First-principles data

1. ZnInGaO4 (R3m), B on In's site, in the growth that favours it most: r2SCAN with HSE06 band edges defect formation energy at mid-gap 2.96 eV
2. TiSi2(010) (Fddd) on a tetragonal PbClF(001) substrate: r2SCAN+rVV10 with HSE06 band edges (remark: this method failed a lab check: a barrier's change between two metals on one substrate) electron barrier height 0.36 eV
3. intermetallic Sr8PdPtAu2 (P2/m): r2SCAN meta-GGA principal EFG component Vzz at the Pt site -2.51 ×10²¹ V/m², Pt quadrupolar asymmetry parameter ηQ 0.86
4. intermetallic Ba5Pd2In (I4/mcm): r2SCAN meta-GGA principal EFG component Vzz at the Pd site -6.49 ×10²¹ V/m², Pd quadrupolar asymmetry parameter ηQ 0.26, modulus of the palladium nuclear quadrupole coupling e²Qq/h 104 MHz, Pd NQR frequency ν_NQR (highest line) 30.7 MHz, principal EFG component Vzz at the In site -3.08 ×10²¹ V/m², In quadrupolar asymmetry parameter ηQ 0.00
5. BaAl(BO3)F2 (P-62c), vacancy on the Al sublattice: r2SCAN with HSE06 band edges number of unpaired electrons (q = +3) 2
6. zinc tin arsenide (ZnSnAs2) (R3m): r2SCAN+rVV10 1D u_rms(Zn) at 298 K 0.119 angstrom, 1D u_rms(Sn) at 298 K 0.103 angstrom, 1D u_rms(As) at 298 K 0.104 angstrom
7. cobalt ruthenium phosphide (CoRuP) (Pnma): r2SCAN + spin-orbit coupling magnetocrystalline anisotropy energy per unit volume 0.41 MJ/m³, magnetocrystalline anisotropy energy 0.044 meV per magnetic atom, magnetocrystalline anisotropy field μ₀H_A 1.8 T, κ (magnetic hardness) 1.27, theoretical limit of the magnetic energy product (BH)_max 63 kJ/m³
8. rubidium thorium molybdenum oxide (Rb4ThMo4O16) (C2/c), Nb incorporated on the Th sublattice: r2SCAN with HSE06 band edges (remark: further charges may be stable) zero-phonon transition energy for hole capture by the q = 0 defect 3.68 eV, reorganisation energy λ for hole capture by a centre of charge 0 0.70 eV, average vibrational quantum for hole capture by a center of charge 0 90 meV, lower limit on the Huang–Rhys factor for hole capture by a center of charge 0 7.8, classical hole capture barrier (q = 0) 3.16 eV, luminescence band maximum for radiative capture of a hole by the defect with charge 0 2.98 eV
9. intermetallic TiVAu (P4/nmm): r2SCAN + spin-orbit coupling magnetocrystalline anisotropy energy per unit volume -2.06 MJ/m³, magnetocrystalline anisotropy energy -0.62 meV per magnetic atom
10. cobalt rhodium arsenide (CoRhAs) (Pnma): r2SCAN meta-GGA color coordinate a* 1
11. intermetallic SrIrZn2 (R3m): r2SCAN meta-GGA modulus of the iridium nuclear quadrupole coupling e²Qq/h 365 MHz, Ir NQR frequency ν_NQR (highest line) 182 MHz
12. intermetallic Sr2RhIrIn4 (Amm2), Ir-193 Mossbauer data: r2SCAN meta-GGA iridium quadrupole splitting Δ 2.43 mm/s, principal EFG component Vzz at the Ir site 15.6 ×10²¹ V/m², Ir quadrupolar asymmetry parameter ηQ 0.23
13. copper gold antimonide (CuAuSb) (P4/nmm), Au-197 Mossbauer data: r2SCAN meta-GGA gold quadrupole splitting Δ -0.41 mm/s, principal EFG component Vzz at the Au site -3.84 ×10²¹ V/m², Au quadrupolar asymmetry parameter ηQ 0.00
14. lanthanum rhodium iridium boride (La2Rh3Ir2B4) (Fmmm): r2SCAN meta-GGA principal EFG component Vzz at the Ir site 16.7 ×10²¹ V/m², Ir quadrupolar asymmetry parameter ηQ 0.19
15. Mg2Ge3O8 (C2/m), Al on Ge's site, site 2a at 0 0 0, in the growth that favours it most: r2SCAN with HSE06 band edges (remark: further charges may be stable) defect formation energy at mid-gap 0.58 eV
16. rhombohedral LaAlO3, complex of a vacancy on the O sublattice and Mg incorporated on the Al sublattice: HSE06 hybrid DFT (remark: a level of Mg_Al–v_O may be missing) Eb for Mg_Al^{×} + V_O^{••} -> (Mg_Al–V_O)^{••} (positive if bound) 0.28 eV, Eb for Mg_Al′ + V_O^{••} -> (Mg_Al–V_O)^{•} (positive if bound) 0.44 eV, Eb for Mg_Al′ + V_O^{•} -> (Mg_Al–V_O)^{×} (positive if bound) 0.32 eV, Eb for Mg_Al′ + V_O^{×} -> (Mg_Al–V_O)′ (positive if bound) 0.11 eV
17. lithium iridium boride (LiIrB) (Fddd): r2SCAN meta-GGA modulus of the iridium nuclear quadrupole coupling e²Qq/h 554 MHz, Ir NQR frequency ν_NQR (highest line) 277 MHz
18. rubidium uranium sulfide (Rb4U3S10) (Cmmm): r2SCAN+rVV10 crystal binding energy relative to isolated atoms 4.63 eV atom⁻¹, volumetric mass density 4.60 g/cm³
19. manganese cobalt zinc carbide (Mn2Co4Zn2C) (I4/mmm): r2SCAN + spin-orbit coupling local orbital moment on Zn for spin quantisation along the a axis -0.002 μB
20. Y5Mg4Pt2 (Pbam): r2SCAN meta-GGA principal EFG component Vzz at the Pt site 27.4 ×10²¹ V/m², Pt quadrupolar asymmetry parameter ηQ 0.61
21. Cs2SeI2Br4 (I4/mmm): r2SCAN+rVV10 shifted to the HSE06 gap α_direct at λ = 589 nm 22 per μm
22. CmSiO4 (I41/amd): HSE06 hybrid DFT computed band gap 0.26 eV
23. Ba5Zn2Sn (I4/mcm): r2SCAN meta-GGA average Bader volume per Ba atom 36.8 Å^3, average Bader volume per Zn atom 41.5 Å^3, average Bader volume per Sn atom 63.8 Å^3
24. painite (CaAl9ZrO15(BO3)): r2SCAN meta-GGA electron polaron effective mass 2.6 m0
25. lanthanum cobalt iridium phosphide (LaCoIrP2) (I-4m2): r2SCAN meta-GGA La quadrupolar asymmetry parameter ηQ 0.09
26. sodium cobalt palladium oxide (Na3Co2PdO6) (C2): r2SCAN+U ΔE to next VB (same spin) 0.01 eV
27. intermetallic ScMgAu2Ga2 (P-3m1), Au-197 Mossbauer data: r2SCAN meta-GGA gold quadrupole splitting Δ 3.40 mm/s, principal EFG component Vzz at the Au site 32.1 ×10²¹ V/m², Au quadrupolar asymmetry parameter ηQ 0.00
28. intermetallic Au2AgGa (P4/mmm): r2SCAN meta-GGA principal EFG component Vzz at the Au site -9.59 ×10²¹ V/m², Au quadrupolar asymmetry parameter ηQ 0.16, modulus of the gold nuclear quadrupole coupling e²Qq/h 127 MHz, Au NQR frequency ν_NQR (highest line) 63.7 MHz
29. LaAgTeS (R-3m): r2SCAN + spin-orbit coupling S_undoped(900 K) -38 uV/K
30. potassium mercury aluminum bromide (KHgAlBr4) (Imma): r2SCAN+rVV10 principal EFG component Vzz at the Hg site -2.96 ×10²¹ V/m², Hg quadrupolar asymmetry parameter ηQ 0.74
31. intermetallic La3Mn4Sn4 (Immm): r2SCAN + spin-orbit coupling magnetocrystalline anisotropy energy per unit volume 0.25 MJ/m³, magnetocrystalline anisotropy energy 0.11 meV per magnetic atom
32. intermetallic IrPt5 (C2/m): r2SCAN meta-GGA principal EFG component Vzz at the Ir site -1.98 ×10²¹ V/m², Ir quadrupolar asymmetry parameter ηQ 0.38, modulus of the iridium nuclear quadrupole coupling e²Qq/h 39.2 MHz, Ir NQR frequency ν_NQR (highest line) 20.0 MHz